D022 Pd3Ta [I4/mmm] by r2SCAN meta-GGA => cohesive energy 5.52 eV per atom
Ba4NaO12Sb3 [Im-3m] by r2SCAN meta-GGA => cohesive energy 4.92 eV per atom
gray arsenic by r2SCAN meta-GGA (remark: it relaxed far from the starting structure) => cohesive energy 2.86 eV per atom [measured: cohesive energy = 301.8 kJ/mol (enthalpy of atomisation)]
TlSe-type thallium indium ditelluride by r2SCAN+rVV10 => cohesive energy 2.98 eV per atom
B2 HfRu [Pm-3m] by r2SCAN meta-GGA => cohesive energy 7.19 eV per atom
lithium hydroxide [P4/nmm], based on the r²SCAN-rVV10 crystal structure by AFQMC => cohesive energy 3.93 eV per atom [measured: cohesive energy = 263.68 kcal/mol (single crystal, 0 K)]
Ba2BiFeS5 [Pnma] by r2SCAN meta-GGA => cohesive energy 4.30 eV per atom
pyrite cobalt disulfide by r2SCAN meta-GGA => cohesive energy 3.98 eV per atom
CuAu-I-type platinum manganese by r2SCAN meta-GGA => cohesive energy 5.21 eV per atom
Fe2B2O5 [P-1] by r2SCAN meta-GGA => cohesive energy 5.96 eV per atom
GeLi2PbS4 [I-42m] by r2SCAN+rVV10 => cohesive energy 3.80 eV per atom
PdGa [P213], on the r2SCAN structure by RPA => cohesive energy 3.87 eV per atom
orthorhombic silicon phosphide [Cmc2_1], based on the r²SCAN-rVV10 crystal structure by diffusion Monte Carlo => cohesive energy 4.14 eV per atom
alpha-sodium tetraborate by r2SCAN meta-GGA => cohesive energy 6.13 eV per atom
Cl2NbS2 [C2/m] by r2SCAN meta-GGA => cohesive energy 4.23 eV per atom
potassium hydroxide [P2_1/c] by r2SCAN meta-GGA => cohesive energy 3.44 eV per atom [measured: KOH (P21/m): cohesive energy = 980.82 kJ/mol (enthalpy of atomisation at 298 K)]
BGSe [Pc] by r2SCAN+rVV10 => cohesive energy 3.80 eV per atom
mercury chromium sulfide [Fd-3m] by r2SCAN meta-GGA => cohesive energy 3.60 eV per atom
BaO5Y2Zn [Pnma] by r2SCAN+rVV10 => cohesive energy 6.21 eV per atom
KNb3O8 [Cmcm] by r2SCAN+rVV10 => cohesive energy 6.55 eV per atom
chalcopyrite manganese germanium diphosphide by r2SCAN+rVV10 => cohesive energy 3.91 eV per atom
orthorhombic calcium bromide by r2SCAN+rVV10 => cohesive energy 4.02 eV per atom [measured: cohesive energy = 263.8 kcal/mol (298 K)]
B3Cr5 [I4/mcm] by r2SCAN meta-GGA => cohesive energy 4.78 eV per atom
cadmium telluromolybdate [P-42_1m] by r2SCAN+rVV10 => cohesive energy 4.67 eV per atom
alpha-strontium phosphate [R-3m] by r2SCAN meta-GGA => cohesive energy 5.84 eV per atom
ReB4 [P63/mmc] by r2SCAN+rVV10 => cohesive energy 6.85 eV per atom
NaO6Si2V [C2/c] by r2SCAN meta-GGA => cohesive energy 6.04 eV per atom
KBaB5O9 [P21/c] by r2SCAN meta-GGA => cohesive energy 6.42 eV per atom
cubic spinel germanium nitride by r2SCAN+rVV10 => cohesive energy 4.63 eV per atom
HgF [I4/mmm], on the r2SCAN+rVV10 structure by RPA => cohesive energy 1.82 eV per atom
perite BiClO2Pb by r2SCAN meta-GGA => cohesive energy 3.85 eV per atom
orthorhombic platinum monogermanide by r2SCAN meta-GGA => cohesive energy 5.24 eV per atom